Simulation summary

Compound  Method  Volume [Å³ per atom]
L12 FePd3  revPBE  15.0